When CuTaNbSb₃ [I2₁2₁2₁] is calculated with PET-OMAD-S (machine-learned potential), the G_Hill is 72.22 GPa, the VRH Young's modulus is 183.1 GPa, the highest phonon frequency at q = 0 for the cell used in the calculation is 234.1 cm^-1, the formation energy referenced to the P-4m2 phases of CuNb₂Sb₃ and CuTa₂Sb₃ is -0.343 meV/atom, the Poisson's ratio (Voigt–Reuss–Hill average) is 0.267 and the vL (polycrystal) is 4.745 km/s.
When the V₄MoIr₅ (110) surface [P4/mmm] (film thickness 5.8 Å) is calculated with HSE06 hybrid DFT (remark: doubtful: it includes the strain energy of another functional's geometry), the γ_surf is 3.39 J/m^2.